First-principles data

Ni6Zn5In in Immm by DFT-r2SCAN → average QTAIM charge of Ni -0.25 e, average QTAIM charge of Zn 0.23 e, average QTAIM charge of In 0.39 e
Zr2Rh in Cmcm by DFT-r2SCAN → average QTAIM charge of Zr 0.91 e, average QTAIM charge of Rh -1.82 e
C12H8CoN10 in C2/m by r2SCAN+rVV10 → average QTAIM charge of Co 1.33 e, average QTAIM charge of C 0.75 e, average QTAIM charge of N -1.13 e, average QTAIM charge of H 0.13 e
NaSr2TcH6 in Fm-3m by DFT-r2SCAN → average QTAIM charge of Na 0.81 e, average QTAIM charge of Sr 1.45 e, average QTAIM charge of Tc 0.15 e, average QTAIM charge of H -0.64 e
Cr2CoPd9 in P4/mmm by DFT-r2SCAN → average QTAIM charge of Cr 1.02 e, average QTAIM charge of Co 0.58 e, average QTAIM charge of Pd -0.29 e
La6Au5Zn in Immm by DFT-r2SCAN → average QTAIM charge of La 1.45 e, average QTAIM charge of Au -1.56 e, average QTAIM charge of Zn -0.88 e
Ca2Pt2Zn15 in R-3m by DFT-r2SCAN → average QTAIM charge of Ca 1.39 e, average QTAIM charge of Pt -1.00 e, average QTAIM charge of Zn -0.05 e
Fr2NaPuCl6 in Fm-3m by r2SCAN+U → average QTAIM charge of Fr 0.90 e, average QTAIM charge of Na 0.89 e, average QTAIM charge of Pu 2.05 e, average QTAIM charge of Cl -0.79 e
Na2Al2O(BO3)2 in Cc by DFT-r2SCAN → average QTAIM charge of Na 0.90 e, average QTAIM charge of Al 2.57 e, average QTAIM charge of B 2.43 e, average QTAIM charge of O -1.68 e
La2CuZnSi2 in P-6m2 by DFT-r2SCAN → average QTAIM charge of La 1.52 e, average QTAIM charge of Cu -0.57 e, average QTAIM charge of Zn -0.37 e, average QTAIM charge of Si -1.05 e
Sr2Au3Al4Si in P-4m2 by DFT-r2SCAN → average QTAIM charge of Sr 1.39 e, average QTAIM charge of Au -2.51 e, average QTAIM charge of Al 1.54 e, average QTAIM charge of Si -1.40 e
V15Pt in Pm-3m by DFT-r2SCAN → average QTAIM charge of V 0.15 e, average QTAIM charge of Pt -2.19 e
La2Ir2Al in Immm by DFT-r2SCAN → average QTAIM charge of La 1.40 e, average QTAIM charge of Ir -2.11 e, average QTAIM charge of Al 1.42 e
RbMn(CO3)2 in P-1 by r2SCAN+U → average QTAIM charge of Rb 0.90 e, average QTAIM charge of Mn 1.93 e, average QTAIM charge of C 2.37 e, average QTAIM charge of O -1.26 e
CaGaB3O7 in Cmme by DFT-r2SCAN → average QTAIM charge of Ca 1.68 e, average QTAIM charge of Ga 2.02 e, average QTAIM charge of B 2.43 e, average QTAIM charge of O -1.57 e
SrMgIrGe2 in I-4m2 by DFT-r2SCAN → average QTAIM charge of Sr 1.37 e, average QTAIM charge of Mg 1.59 e, average QTAIM charge of Ir -1.33 e, average QTAIM charge of Ge -0.81 e